Calculated properties

Formula, System, Theory, Remark, Result
gas-phase ligand exchange Pt(CH3)2(cod) + AlH3 → PtH(CH3)(cod) + AlH2(CH3), "cod: 1,5-cyclooctadiene", PW6B95-D3(BJ) on a saddle from the learned potential OrbMol-v2, not checked against measurements; DFT didn't confirm this saddle, "zero-point-exclusive TS energy relative to the reactants at infinite separation (S = 0 path, elementary step 2 of 2) -89.2 kJ/mol"
the gas-phase insertion TiF4 + SiF2 → Ti(SiF3)F3, -, ωB97M-V on a saddle from the learned potential OrbMol-v2, not checked against measurements; DFT didn't confirm this saddle, Eel(TS) − ΣE_el(isolated reactants) for the singlet path 8.4 kJ/mol
homogeneous gas reaction Si₂H₆ + Br → SiH₃SiH₂ + HBr (abstraction by Br), -, PBE0-D3(BJ) on a saddle from the learned potential OrbMol-v2, not checked against measurements; DFT didn't confirm this saddle, relative electronic energy of the doublet TS (separated reactants = 0) -30.6 kJ/mol
"WO₂Cl₂ + SiF₂ → WO₂(SiClF₂)Cl (insertion, gas phase)", -, r2SCAN-D4 on a saddle from the learned potential OrbMol-v2, not checked against measurements; DFT didn't confirm this saddle, Eel(TS) − ΣE_el(isolated reactants) for the singlet path -19.0 kJ/mol
the gas-phase oxidative addition Ni(CO)3 + H2O → NiH(OH)(CO)3, -, ωB97M-V on a saddle from the learned potential OrbMol-v2, not checked against measurements; DFT didn't confirm this saddle, Eel(TS) − ΣE_el(isolated reactants) for the singlet path 182.6 kJ/mol
the gas-phase silylation Cu(Me-amd) + Si2H6 → Cu(SiH3) + SiH3N(C(CH3)(NCH3))(CH3), "Me-amd: N,N'-dimethylacetamidinate", PBE0-D3(BJ) on a saddle from the learned potential OrbMol-v2, not checked against measurements; DFT didn't confirm this saddle, Eel(TS) − ΣE_el(isolated reactants) for the singlet path -72.6 kJ/mol
"MoOCl₄ + BH₃ → MoH(BH₂O)Cl₄ (addition, gas phase)", -, PW6B95-D3(BJ) on a saddle from the learned potential OrbMol-v2, not checked against measurements; DFT didn't confirm this saddle, "zero-point-exclusive TS energy relative to the reactants at infinite separation (S = 0 path, elementary step 2 of 2) -20.1 kJ/mol"
vapor-phase ligand metathesis of MoCl₄ with Al(CH₃)₃ giving Mo(CH₃)Cl₃ and Al(CH₃)₂Cl, -, ωB97M-V on a saddle from the learned potential OrbMol-v2, not checked against measurements; DFT didn't confirm this saddle, "transition-state electronic energy relative to the separated reactants (triplet path, step 2 of 2) -87.8 kJ/mol"
homogeneous gas reaction RhF₆ + H → RhF₅ + HF (abstraction by H), -, ωB97M-V on a saddle from the learned potential OrbMol-v2, not checked against measurements; DFT didn't confirm this saddle, transition-state electronic energy relative to the separated reactants (triplet path) 78.8 kJ/mol
"RhCl₃ + SiH₄ → Rh(SiH₃)Cl₂ + HCl (silylation, gas phase)", -, PBE0-D3(BJ) on a saddle from the learned potential OrbMol-v2, not checked against measurements; DFT didn't confirm this saddle; a ground state's spin is unsure, "zero-point-exclusive TS energy relative to the reactants at infinite separation (S = 0 path, elementary step 1 of 2) -76.1 kJ/mol; zero-point-exclusive TS energy relative to the reactants at infinite separation (S = 0 path, elementary step 2 of 2) -99.2 kJ/mol"
"MoO₂I₂ + NH₃ → Mo(NH₂O)(OH)I₂ (addition, gas phase)", -, r2SCAN-D4 on a saddle from the learned potential OrbMol-v2, not checked against measurements; DFT didn't confirm this saddle, Eel(TS) − ΣE_el(isolated reactants) for the singlet path 341.7 kJ/mol
gas-phase reaction MoO2Br2 + SiH(OSiH3)3 → Mo(OSi(OSiH3)3)(OH)Br2, second reactant: a molecular model of a hydride; surface modeled: silica, ωB97M-V on a saddle from the learned potential OrbMol-v2, not checked against measurements; DFT didn't confirm this saddle, transition-state electronic energy relative to the separated reactants (triplet path) 211.2 kJ/mol